Simulation summary

* CoRuF6 in R-3: r2SCAN+U upper limit of the phonon spectrum 664 cm⁻¹, ωLO,max at Γ 662 cm⁻¹, DOS-weighted average phonon frequency ωav 295 cm⁻¹, Debye temperature θD from the average phonon frequency 565 K, maximum phonon gap width Δω_max 59 cm⁻¹, zero-point vibrational energy 54.8 meV atom⁻¹